| formula | space group | case | functional | remark | ΔEf [eV] |
|---|---|---|---|---|---|
| Pt2SSe5Ti | P3m1 | neutral vacancy on the platinum sublattice (next to 6 Se), 36-atom cell, from the pure elements | r2SCAN meta-GGA | doubtful: it includes the strain energy of another functional's geometry | 3.43 |
| MgCdS2 | P3m1 | neutral Mg vacancy (site 1 of 3), 48-atom cell, from the pure elements | HSE06 hybrid DFT | doubtful: it includes the strain energy of another functional's geometry | 6.35 |
| Al4As3Ga2Sb3 | Pm | neutral vacancy on the arsenic sublattice (site 2 of 3), 24-atom cell, from the pure elements | r2SCAN+D3(BJ)-ATM | - | 3.93 |
| platinum ditelluride | Pa-3 | neutral interstitial tellurium, 24-atom cell, Pt-rich | DFT (PBEsol) | doubtful | 4.28 |
| elemental manganese | P63/mmc | neutral interstitial manganese, 36-atom cell, from the pure elements | r2SCAN+rVV10 | doubtful: the cell, or its vacuum, may be too small for this result | 4.09 |
| Co2Ga3 | P-3m1 | neutral Ga-on-Co antisite, 30-atom cell, Ga-rich | DFT (PBEsol) | - | -0.41 |
| Al3As5Ga3P | P1 | neutral gallium-on-aluminum antisite defect (site 2 of 3), 24-atom cell, from the pure elements | r2SCAN meta-GGA | - | 0.36 |
| InNi6V | P4/mmm | neutral vacancy on the indium sublattice, 32-atom cell, from the pure elements | PET-MAD-S 1.6 (machine-learned potential) | - | 2.37 |
| MnN3Sr3 | Cmcm | neutral vacancy on the strontium sublattice (site 2 of 2), 28-atom cell, from the pure elements | PET-OMat-S (machine-learned potential) | - | 1.65 |
| α-cristobalite BeF2 | P41212 | neutral F interstitial, 48-atom cell, Be-rich | MACE-MPA-0 (machine-learned potential) | - | 4.65 |
| Hf2S4Se2Ti | - | neutral selenium-on-sulfur antisite defect (next to 2 Hf and 1 Ti) in a sheet, 27-atom cell, from the pure elements | r2SCAN meta-GGA | - | 0.40 |
| TiZrCN | R3m | neutral Ti vacancy, 28-atom cell, from the pure elements | MS2 | doubtful: it includes the strain energy of another functional's geometry | 5.94 |
| B2Ir5Mg2Mn | P4/mbm | neutral manganese-on-magnesium antisite defect, 40-atom cell, from the pure elements | r2SCAN meta-GGA | not the ground state; doubtful: it includes the strain energy of another functional's geometry | 0.50 |
| Sb2Sc2YZr | I4mm | neutral vacancy on the antimony sublattice (next to 4 Sc, 4 Y and 1 Zr), 30-atom cell, from the pure elements | WC | doubtful: it includes the strain energy of another functional's geometry | 4.37 |
| Ga5As3Sb2 | I-4m2 | neutral Sb vacancy, 30-atom cell, from the pure elements | HSE06 hybrid DFT | doubtful: it includes the strain energy of another functional's geometry | 3.11 |
| ordered RhZn2Ge0.5Si0.5 | P-6m2 | neutral vacancy on the rhodium sublattice (next to 3 Ge and 8 Zn), 32-atom cell, from the pure elements | r2SCAN meta-GGA | - | 2.23 |
| AuCsSe2Te | C2/c | neutral gold-on-tellurium antisite defect, 30-atom cell, from the pure elements | r2SCAN meta-GGA | - | 0.66 |
| B4Zr3 | Immm | neutral vacancy on the zirconium sublattice (12-fold site), 35-atom cell, B-rich | PET-OMAD-S (machine-learned potential) | - | 3.89 |
| Ba2MgP2 | Ibam | neutral lithium in an interstitial position, 30-atom cell, from the pure elements | DFT (PBEsol) | - | 0.29 |
| Cs3CuRb2Sb2 | R-3m | neutral vacancy on the antimony sublattice, 32-atom cell, from the pure elements | HSE06 hybrid DFT | doubtful: it includes the strain energy of another functional's geometry | 3.66 |
| Ca2Sr5 | C2/m | neutral oxygen in an interstitial position, 28-atom cell, Ca-rich | DFT (PBEsol) | - | -5.34 |
| ordered GaSe0.75S0.25 | Pmn21 | neutral hydrogen in an interstitial position, 32-atom cell, from the pure elements | r2SCAN+rVV10 | - | 1.72 |
| CrSnO2 | P63/mmc | neutral Cr interstitial, 32-atom cell, from the pure elements | r2SCAN+rVV10 | doubtful: it includes the strain energy of another functional's geometry | 2.84 |
| NiYZn11 | P-1 | neutral vacancy on the zinc sublattice (next to 10 Zn), 26-atom cell, from the pure elements | r2SCAN meta-GGA | - | 0.83 |
| Au6InMg | P-6m2 | neutral interstitial gold, 24-atom cell, from the pure elements | r2SCAN meta-GGA | - | 1.81 |
| pyrite-type cadmium peroxide | - | neutral lithium in an interstitial position, 24-atom cell, Cd-rich | PET-OMat-S+D3(BJ) (machine-learned potential) | - | -0.88 |
| Ni3Ag3Sn2 | Pmm2 | neutral Ni-on-Sn antisite (site 2 of 2), 32-atom cell, from the pure elements | PET-OMat-S (machine-learned potential) | - | 1.04 |
| NbRu2Zr | P4/mmm | neutral ruthenium-on-zirconium antisite defect, 32-atom cell, from the pure elements | r2SCAN+SOC | doubtful: it includes the strain energy of another functional's geometry | 0.82 |
| Ga8Te3Se3S2 | Cm | neutral Ga vacancy (site 5 of 8), 32-atom cell, from the pure elements | r2SCAN+D3(BJ) | doubtful: it includes the strain energy of another functional's geometry | 2.22 |
| ordered Cd0.125Hg0.75Zn0.125S | P-42m | neutral zinc-on-mercury antisite defect (site 3 of 3), 32-atom cell, from the pure elements | MACE-MPA-0 (machine-learned potential) | - | -1.13 |
| As5Te7I | P1 | neutral I-on-Te antisite (site 3 of 7), 26-atom cell, from the pure elements | r2SCAN+rVV10 | doubtful: it includes the strain energy of another functional's geometry | 0.09 |
| Au3Ga4La2Mg | P-4m2 | neutral carbon in an interstitial position, 30-atom cell, from the pure elements | BEEF-vdW | doubtful: it includes the strain energy of another functional's geometry | 1.77 |